[DFT (PBEsol)] Ag1 Na2 Rb1 S2 (No. 58): bulk modulus = 14 GPa
[MACE-MPA-0 (machine-learned potential)] Sc1 Zn1 Zr2 (No. 99): lowest optical phonon at the zone centre (negative if imaginary) = 94.58 cm⁻¹